{"compound": "HfNiP", "space_group": "P-6m2, hexagonal", "system": "+1.2% biaxial strain parallel to (0001)", "method": "r2SCAN+SOC", "density of electronic states g(E) within roughly 0.2 eV on either side of the Fermi level [states/eV per atom]": 0.528, "mean magnitude of the group velocity on the Fermi surface [10⁵ m/s]": 4.288, "energy difference ΔE with respect to the unstrained lattice [meV/atom]": 5.269, "average in-plane normal stress (+ tensile, − compressive) [GPa]": 4.757}
{"compound": "SrCaAu2Zn", "space_group": "Imm2, orthorhombic", "method": "r2SCAN+SOC", "density of electronic states g(E) within roughly 0.2 eV on either side of the Fermi level [states/eV per atom]": 0.421}
{"compound": "Pd2Pt2Al", "space_group": "C2/m, monoclinic", "method": "LDA+SOC", "density of electronic states g(E) within roughly 0.2 eV on either side of the Fermi level [states/eV per atom]": 0.746}
{"compound": "TaNbSiC3", "space_group": "P3m1, trigonal", "method": "PBEsol", "density of electronic states g(E) within roughly 0.2 eV on either side of the Fermi level [states/eV per atom]": 0.493, "GH [GPa]": 66.28, "Hill-averaged Young's modulus [GPa]": 179.9, "elastic stiffness constant C11 [GPa]": 352.2, "elastic stiffness constant C12 [GPa]": 122.4, "elastic stiffness constant C13 [GPa]": 138.8}
{"compound": "Ti2Sn", "space_group": "I4/mmm, tetragonal", "system": "[001]–[100] shear strain: +2.4%", "method": "r2SCAN+SOC", "density of electronic states g(E) within roughly 0.2 eV on either side of the Fermi level [states/eV per atom]": 1.070, "mean magnitude of the group velocity on the Fermi surface [10⁵ m/s]": 1.871, "energy difference ΔE with respect to the unstrained lattice [meV/atom]": 3.144, "tangential stress [GPa]": 2.301}
{"compound": "CaF2-type nickel disilicide", "method": "GW (G0W0 from PBE)", "density of electronic states g(E) within roughly 0.2 eV on either side of the Fermi level [states/eV per atom]": 0.290, "mean magnitude of the group velocity on the Fermi surface [10⁵ m/s]": 4.903}
{"compound": "Sc4SiGeS2", "space_group": "I-4m2, tetragonal", "method": "LDA", "density of electronic states g(E) within roughly 0.2 eV on either side of the Fermi level [states/eV per atom]": 0.235}
{"compound": "Ca2RuNiGe2", "space_group": "P-4m2", "method": "AM05", "density of electronic states g(E) within roughly 0.2 eV on either side of the Fermi level [states/eV per atom]": 0.611}